Calculated properties

WAlSe<sub>4</sub> [No. 12] was studied in r2SCAN meta-GGA, where its bulk modulus B equals 56 GPa. Within r2SCAN+D3(BJ), the (010) surface of Ta<sub>3</sub>O<sub>7</sub>F [No. 65] (10.7-Å-thick slab) is found to have an electron affinity χ of 3.0 eV. Within HSE06 hybrid DFT, Ir incorporated on the Sr sublattice in SrCu<sub>2</sub>O<sub>2</sub> [No. 141] (x_Ir = 10%) is found to have a calculated HOMO-LUMO gap of 0.364 eV, a total spin moment m<sub>s</sub> of the cell of 3 μB and a largest on-site spin moment of 1.601 μB. Y incorporated on the Zr sublattice in MgZrNb<sub>2</sub>O<sub>8</sub> [No. 3] (1/4 substitution) was studied in r2SCAN+rVV10 (remark: doubtful: it includes the strain energy of another functional's geometry), where its ΔE<sub>sub</sub> equals 2.5 eV. The (110) surface of PbClBr [No. 62] (7.8-Å-thick slab) was studied in r2SCAN meta-GGA, where its γ<sub>surf</sub> equals 0.2 J/m². A neutral Sb vacancy (next to 5 S and 1 Se) in Sb<sub>4</sub>S<sub>3</sub>Se<sub>3</sub> [No. 11] (40-site supercell, all Δμ = 0 relative to the elemental phases) was studied in r2SCAN+D3(BJ), where its defect formation enthalpy ΔH<sub>f</sub> equals 2.9 eV. Within MACE-MPA-0 (machine-learned potential), a neutral Ta-on-Ni antisite defect in Ti<sub>2</sub>TaNi<sub>2</sub>Al<sub>5</sub> [No. 127] (40-site supercell, all Δμ = 0 relative to the elemental phases) is found to have a defect formation enthalpy ΔH<sub>f</sub> of 2.5 eV. Si incorporated on the As sublattice (site 2 of 2) in a sheet of diarsenic trioxide (1/8 substitution) was studied in r2SCAN meta-GGA (remark: doubtful), where its electron affinity χ equals 2.7 eV.